{"formula": "monoclinic AlGa3SnSb2Te", "sg": "No. 8", "xc": "r²SCAN", "volume [Å³ per atom]": 30}
{"formula": "monoclinic Cd3BiI3", "sg": "No. 6", "xc": "BEEF-vdW", "formation energy [eV per atom]": -0.5}